First-principles data

When CaLaCu2Ge4 [Amm2] is calculated with r2SCAN, the optical dielectric constant (real part, 633 nm) is 0.39 and the imaginary part of the dielectric constant at a wavelength of 633 nm is 17.
We ran r2SCAN on ScMn2Al10 [#63] and found that its largest on-site spin moment (sphere-integrated) is 2.29 Bohr magnetons and its energy difference E_non-AM − E_AM between the most stable non-altermagnetic and altermagnetic orders is -65 meV per magnetic atom.